Simulation summary

CsAlSe2 (space group Ama2), (110) facet, 8.3 Å film / DFT (PBEsol) / γ_surf: 0.5 J/m2